Computed values

DFT-HSE06 predicts that the (010) face of Hg3SeTe2 (#44) (13.6-Å-thick slab) has a calculated minimum vertical band gap of 0.760 eV.